When a freestanding (111)-oriented monoclinic ZrO2 (P21/c) thin film with a thickness of 6 cation layers (bare, doped with 2 Gd for Zr and 1 O vacancy per 49 Å² cell, dopants in the second cation layer) is calculated with one-shot HSE06 on r2SCAN+rVV10 orbitals and geometries (remark: not checked against measurements), the solution energy (taking up bixbyite Gd2O3 and giving off monoclinic ZrO2) is 0.035 eV per Gd.